formula; space group; system; method; remark; result; measured
IrCo; I41/amd; (001) surface, 7.4 Å film; HSE06; doubtful: it includes the strain energy of another functional's geometry; E_surf 2.40 J/m2; -
PdY2Ge2; P4/mbm; neutral vacancy on the Y sublattice (V_Y), 30-atom cell; r²SCAN; -; DOS within ~0.4 eV of EF 0.537 states/eV per atom; -
GaAs(100); P4_2/mnm; 13.8 Å film; HSEsol; -; electron affinity 3.93 eV; GaAs (F-43m): electron affinity 4 eV (single crystal, (100) face, photoemission yield spectroscopy)
1T-SnSe2; P-3m1; Si substituting for Se (Si_Se), 1 in 18; PET-OMAD-S (machine-learned potential); doubtful: it includes the strain energy of another functional's geometry; energy of substitution 1.77 eV; -